Computed values

## bare tungsten(110), TiCl4 adsorbed, A = 1.13 nm² per cell
optB88-vdW//r2SCAN+rVV10 results
remark: not checked against measurements
molecular adsorption energy (negative if bound): -3.31 eV

## methylated amorphous SiO2 (a model of SiOCH), with 2.8 Si-CH3 and 1.4 OH per nm², carrying the product of O-H* + Ru(C6H6)(chd) → O-Ru(C6H6)(chd·H)*, H2 adsorbed, 1.45 nm² cell
r2SCAN+rVV10 results
remark: not checked against measurements; one patch of a glass that a learned potential made; the slab may have a lower form
molecular adsorption energy (negative if bound): -0.07 eV

## bare ruthenium(0001), tetrakis(dimethylamido)hafnium adsorbed on a full inhibitor layer of benzotriazole (bound by benzotriazole → C6H5N3*; 1.9 per nm²), A = 1.57 nm² per cell
rev-vdW-DF2//r2SCAN+rVV10 results
remark: not checked against measurements
molecular adsorption energy (negative if bound): -0.97 eV

## amorphous Si3N4 with 4.3×10¹⁴ cm⁻² NH2 and 4.3×10¹⁴ cm⁻² NH, Mo(CO)6 adsorbed on a full inhibitor layer of 1,2,4-triazole (bound by triazole + NH2* → C2H2N3* + NH3; 3.4 per nm²), A = 1.16 nm² per cell
r2SCAN+rVV10 results
remark: not checked against measurements; one patch of a glass that a learned potential made; the slab has a lower form
molecular adsorption energy (negative if bound): -0.66 eV

## amorphous Al2O3 with 7.2 OH per nm², H2 adsorbed on a full inhibitor layer of butylphosphonic acid (bound by BuPO3H2 + OH* → PC4H10O3* + H2O; 5.4 per nm²), 1.11 nm² cell
rev-vdW-DF2//r2SCAN+rVV10 results
remark: r2SCAN+rVV10 missed its lab check on layers' densities and losses; one patch of a glass that a learned potential made; the reference surface relaxed to a lower form; the slab has a lower form
molecular adsorption energy (negative if bound): -0.09 eV

## clean TiN(100) surface, MoCl5 adsorbed on a full inhibitor layer of methanethiol (bound by MeSH → CH3S* + ½ H2; 6.2 per nm²), A = 1.78 nm² per cell
rev-vdW-DF2//r2SCAN+rVV10 results
remark: not checked against measurements; it binds more strongly between the inhibitors; its electronic state is in doubt; the adsorbed precursor is ionized, so this holds only at about one per cell
molecular adsorption energy (negative if bound): -1.14 eV